Calculated properties

Crystal & Space group & Case & Method & Result & experimental value \\
\hline
grumiplucite (Bi2HgS4) & - & 300 K & r²SCAN+rVV10 & lattice contribution to the thermal conductivity parallel to a 1.1 W/m·K; lattice thermal conductivity along the b axis 2.4 W/m·K; c-axis lattice thermal conductivity 1.3 W/m·K & - \\
Y2AgAuO4 & P-6m2, no. 187 & 600 K & r²SCAN & lattice contribution to the thermal conductivity parallel to a 5.0 W/m·K; lattice thermal conductivity along the b axis 5.0 W/m·K; c-axis lattice thermal conductivity 6.4 W/m·K & - \\
GdScBr6 & C2, no. 5 & 300 K & r²SCAN+rVV10 & κL 0.63 W/m·K; lattice contribution to thermal conductivity in the isotopically pure limit 0.63 W/m·K; lattice thermal conductivity of a polycrystal with 100 nm grains 0.52 W/m·K; lattice heat diffusivity 0.51 mm²/s; ρc_v 1.22 MJ/(m³ K); heat-capacity-weighted anharmonic linewidth-to-frequency ratio in percent 3.2 & - \\
Ca3ScRhO6 & R-3c, no. 167 & 300 K & r²SCAN & lattice contribution to the thermal conductivity parallel to a 3.6 W/m·K; lattice thermal conductivity along the b axis 3.6 W/m·K; c-axis lattice thermal conductivity 7.5 W/m·K & - \\
Li3BS3 & Pnma, no. 62 & 600 K & r²SCAN & lattice contribution to the thermal conductivity parallel to a 1.6 W/m·K; lattice thermal conductivity along the b axis 1.4 W/m·K; c-axis lattice thermal conductivity 1.5 W/m·K & - \\
BiInS & C2/m, no. 12 & 300 K & r²SCAN+rVV10 & κL 3.1 W/m·K; lattice contribution to thermal conductivity in the isotopically pure limit 3.1 W/m·K; lattice thermal conductivity of a polycrystal with 100 nm grains 2.0 W/m·K; lattice heat diffusivity 2.3 mm²/s; ρc_v 1.32 MJ/(m³ K); heat-capacity-weighted anharmonic linewidth-to-frequency ratio in percent 1.5 & - \\
M'-type YTaO4 & - & 300 K & r²SCAN & lattice contribution to the thermal conductivity parallel to a 7.1 W/m·K; lattice thermal conductivity along the b axis 4.7 W/m·K; c-axis lattice thermal conductivity 7.7 W/m·K & - \\
Cu3AsSe2S2 & Fmm2, no. 42 & 300 K & r²SCAN & κL 3.8 W/m·K; lattice contribution to thermal conductivity in the isotopically pure limit 3.8 W/m·K; lattice thermal conductivity of a polycrystal with 100 nm grains 2.0 W/m·K; lattice heat diffusivity 1.9 mm²/s; ρc_v 1.97 MJ/(m³ K); heat-capacity-weighted anharmonic linewidth-to-frequency ratio in percent 3.2 & - \\
Dy3NiAlS7 & P63, no. 173 & 600 K & r²SCAN & lattice contribution to the thermal conductivity parallel to a 0.84 W/m·K; lattice thermal conductivity along the b axis 0.84 W/m·K; c-axis lattice thermal conductivity 1.3 W/m·K & - \\
BaMn(AsO4)2 & C2/m, no. 12 & 300 K & r²SCAN+U & lattice contribution to the thermal conductivity parallel to a 2.2 W/m·K; lattice thermal conductivity along the b axis 3.7 W/m·K; c-axis lattice thermal conductivity 1.5 W/m·K & - \\
BPS4 & I222, no. 23 & 600 K & r²SCAN+rVV10 & lattice contribution to the thermal conductivity parallel to a 14 W/m·K & - \\
Cu3TaTe2Se2 & Cmm2, no. 35 & 600 K & r²SCAN+rVV10 & κL 2.3 W/m·K; lattice contribution to thermal conductivity in the isotopically pure limit 2.3 W/m·K; lattice thermal conductivity of a polycrystal with 100 nm grains 1.5 W/m·K; lattice heat diffusivity 1.3 mm²/s; ρc_v 1.71 MJ/(m³ K); heat-capacity-weighted anharmonic linewidth-to-frequency ratio in percent 4.0 & - \\
Na4La3CeS8 & R-3m, no. 166 & 600 K & r²SCAN+rVV10 & lattice contribution to the thermal conductivity parallel to a 2.0 W/m·K; lattice thermal conductivity along the b axis 2.0 W/m·K; c-axis lattice thermal conductivity 1.1 W/m·K & - \\
Ca3Sn2S7 & P63, no. 173 & 300 K & r²SCAN+rVV10 & κL 2.8 W/m·K; lattice contribution to thermal conductivity in the isotopically pure limit 2.8 W/m·K; lattice thermal conductivity of a polycrystal with 100 nm grains 1.8 W/m·K; lattice heat diffusivity 1.9 mm²/s; ρc_v 1.47 MJ/(m³ K); heat-capacity-weighted anharmonic linewidth-to-frequency ratio in percent 2.1 & - \\
Zr2Pt2GaSb & I-42d, no. 122 & 600 K & r²SCAN & lattice contribution to the thermal conductivity parallel to a 5.9 W/m·K; lattice thermal conductivity along the b axis 5.9 W/m·K; c-axis lattice thermal conductivity 5.9 W/m·K & - \\
In2Te2S & Imm2, no. 44 & 600 K & r²SCAN+rVV10 & lattice contribution to the thermal conductivity parallel to a 1.8 W/m·K; lattice thermal conductivity along the b axis 1.2 W/m·K; c-axis lattice thermal conductivity 0.76 W/m·K & - \\
Ca2CuO3 & Immm & at 600 K & r²SCAN & κL 4.8 W/m·K; lattice contribution to thermal conductivity in the isotopically pure limit 4.9 W/m·K; lattice thermal conductivity of a polycrystal with 100 nm grains 4.0 W/m·K; lattice heat diffusivity 1.5 mm²/s; ρc_v 3.17 MJ/(m³ K); heat-capacity-weighted anharmonic linewidth-to-frequency ratio in percent 4.7 & - \\
BaNbF7 & P21/m, no. 11 & 300 K & r²SCAN & κL 0.81 W/m·K; lattice contribution to thermal conductivity in the isotopically pure limit 0.81 W/m·K; lattice thermal conductivity of a polycrystal with 100 nm grains 0.78 W/m·K; lattice heat diffusivity 0.34 mm²/s; ρc_v 2.38 MJ/(m³ K); heat-capacity-weighted anharmonic linewidth-to-frequency ratio in percent 7.8 & - \\
Ta2O5 & Cmcm, no. 63 & 300 K & r²SCAN & κL 7.1 W/m·K; lattice contribution to thermal conductivity in the isotopically pure limit 7.1 W/m·K; lattice thermal conductivity of a polycrystal with 100 nm grains 4.8 W/m·K; lattice heat diffusivity 3.3 mm²/s; ρc_v 2.17 MJ/(m³ K); heat-capacity-weighted anharmonic linewidth-to-frequency ratio in percent 2.4 & Ta2O5 (phase not stated): thermal conductivity 0.2 W/(m K) (thin film coating, photothermal displacement) \\
double perovskite Ca3WO6 & - & 300 K & r²SCAN & κL 2.6 W/m·K; lattice contribution to thermal conductivity in the isotopically pure limit 2.6 W/m·K; lattice thermal conductivity of a polycrystal with 100 nm grains 2.1 W/m·K; lattice heat diffusivity 1.0 mm²/s; ρc_v 2.54 MJ/(m³ K); heat-capacity-weighted anharmonic linewidth-to-frequency ratio in percent 4.3 & - \\
paraelectric SbSI & - & 300 K & r²SCAN+rVV10 & lattice contribution to the thermal conductivity parallel to a 0.51 W/m·K; lattice thermal conductivity along the b axis 3.4 W/m·K; c-axis lattice thermal conductivity 0.61 W/m·K & - \\
CuAl2Cr3S8 & R3m, no. 160 & 300 K & r²SCAN & lattice contribution to the thermal conductivity parallel to a 12 W/m·K; lattice thermal conductivity along the b axis 12 W/m·K; c-axis lattice thermal conductivity 11 W/m·K & - \\
La2FeSbO7 & Imma, no. 74 & 600 K & r²SCAN+U & lattice contribution to the thermal conductivity parallel to a 1.5 W/m·K; lattice thermal conductivity along the b axis 1.9 W/m·K; c-axis lattice thermal conductivity 1.7 W/m·K & - \\
Sr2Ga2O5 & Pbca, no. 61 & 600 K & r²SCAN & lattice contribution to the thermal conductivity parallel to a 1.4 W/m·K; lattice thermal conductivity along the b axis 1.2 W/m·K; c-axis lattice thermal conductivity 1.8 W/m·K & - \\